Calculations on monoclinic Zn7Mg5O12 (space group Pm) with r²SCAN+rVV10 yield a density-of-states mass of the electrons of 0.29 mₑ, a density-of-states mass of the holes of 5.99 mₑ, an electrons' least distance to the next band, among the states near their edge of 2.31 eV, an electron mass in the lightest direction of 0.29 mₑ, an electron mass in the heaviest direction of 0.30 mₑ and a distance from the electrons' edge to the other spin's of 0.00 eV.
With r²SCAN+rVV10, we obtain for tetragonal Ba9H2F16 (space group I4/mmm) a density-of-states mass of the electrons of 2.49 mₑ, a density-of-states mass of the holes of 3.43 mₑ, an electrons' least distance to the next band, among the states near their edge of 0.00 eV, an electron mass in the lightest direction of 0.89 mₑ, a distance from the electrons' edge to the other spin's of 0.00 eV and an electrons' distance to the next band at their edge of 0.00 eV.
With r²SCAN+rVV10, we obtain for monoclinic Tl2AlB3O9 (space group C2/c) a density-of-states mass of the electrons of 0.56 mₑ, a density-of-states mass of the holes of 5.69 mₑ, an electrons' least distance to the next band, among the states near their edge of 0.75 eV, an electron mass in the lightest direction of 0.46 mₑ, an electron mass in the heaviest direction of 0.86 mₑ and a distance from the electrons' edge to the other spin's of 0.00 eV.
Calculations on zinc-blende magnesium monosulfide with DFT-r2SCAN yield a density-of-states mass of the electrons of 0.28 mₑ, a density-of-states mass of the holes of 6.20 mₑ, an electrons' least distance to the next band, among the states near their edge of 4.28 eV, an electron mass in the lightest direction of 0.29 mₑ, an electron mass in the heaviest direction of 0.29 mₑ and a distance from the electrons' edge to the other spin's of 0.00 eV.
Calculations on monoclinic CdPbCa3S5 (space group Cm) with r²SCAN, without spin-orbit coupling, at 300 K yield a density-of-states mass of the electrons of 2.44 mₑ and a density-of-states mass of the holes of 2.23 mₑ.